{"formula": "CuPdV₂", "sg": "P4/mmm", "xc": "vdW-DF-cx", "remark": "doubtful: it includes the strain energy of another functional's geometry", "formation enthalpy [eV per atom]": -0.02}